Simulation summary

According to PBE0-D3(BJ)//ωB97X-D3(BJ), the gas-phase dissociation WOF4(AsH3) → WF4(AsH3) + O (remark: not checked against measurements) has a bond dissociation energy at 0 K of 7.00 eV. According to PBE0-D3(BJ)//ωB97X-D3(BJ), the gas-phase dissociation CoCp(N2) → CoCp + N2 (remark: not checked against measurements) has a bond dissociation energy at 0 K of 1.16 eV. At the ωB97M-V//ωB97X-D3(BJ) level, the gas-phase dissociation SnH2(NMe2) → SnH(NMe2) + H (remark: not checked against measurements) shows a bond dissociation energy at 0 K of 1.49 eV. At the B2GP-PLYP-D3(BJ)//ωB97X-D3(BJ) level, the gas-phase dissociation SF4 → SF3 + F (remark: not checked against measurements) shows a bond dissociation energy at 0 K of 3.90 eV. According to PBE0-D3(BJ)//ωB97X-D3(BJ), the vapor-phase elimination of atomic H from ZnH(NiPr$_2$) to give Zn(NiPr$_2$) (remark: not checked against measurements) has a bond dissociation energy at 0 K of 3.38 eV. At the r2SCAN-D4//ωB97X-D3(BJ) level, the gas-phase dissociation ZrCp(OH)2 → ZrCp(OH) + OH (remark: not checked against measurements) shows a bond dissociation energy at 0 K of 5.32 eV. At the ωB97M-V//ωB97X-D3(BJ) level, the gas-phase dissociation AlMe(OSiH3) → AlMe + SiH3O (remark: not checked against measurements) shows a bond dissociation energy at 0 K of 4.09 eV. According to PBE0-D3(BJ)//ωB97X-D3(BJ), bond scission in a free RuH(PF$_3$)$_4$ molecule to form RuH(PF$_3$)$_3$ and PF$_3$ (remark: not checked against measurements) has a bond dissociation energy at 0 K of 1.90 eV. According to r2SCAN-D4//ωB97X-D3(BJ), the gas-phase dissociation HfCl3(OEt) → HfCl2(OEt) + Cl (remark: not checked against measurements) has a bond dissociation energy at 0 K of 5.29 eV. According to PBE0-D3(BJ)//ωB97X-D3(BJ), the vapor-phase elimination of atomic H from SiHF$_2$ to give SiF$_2$ (remark: not checked against measurements) has a bond dissociation energy at 0 K of 1.82 eV. According to PBE0-D3(BJ)//ωB97X-D3(BJ), the gas-phase dissociation W(CO)2(NO) → W(CO)2 + NO (remark: not checked against measurements) has a bond dissociation energy at 0 K of 3.35 eV. According to r2SCAN-D4//ωB97X-D3(BJ), the vapor-phase elimination of atomic Cl from MgFCl to give MgF (remark: not checked against measurements) has a bond dissociation energy at 0 K of 4.67 eV. At the PBE0-D3(BJ)//ωB97X-D3(BJ) level, the vapor-phase elimination of atomic Br from AsOBr$_2$ to give AsOBr (remark: not checked against measurements) shows a bond dissociation energy at 0 K of 1.04 eV. According to ωB97M-V//ωB97X-D3(BJ), the gas-phase dissociation MoO2EtCl → MoO2Cl + C2H5 (remark: not checked against measurements) has a bond dissociation energy at 0 K of 2.79 eV. According to ωB97M-V//ωB97X-D3(BJ), the vapor-phase elimination of atomic Cl from GeCl$_2$(C$_2$H$_4$) to give GeCl(C$_2$H$_4$) (remark: not checked against measurements) has a bond dissociation energy at 0 K of 3.68 eV. At the ωB97M-V//ωB97X-D3(BJ) level, the vapor-phase elimination of atomic H from MoHF$_4$ to give MoF$_4$ (remark: not checked against measurements) shows a bond dissociation energy at 0 K of 1.74 eV.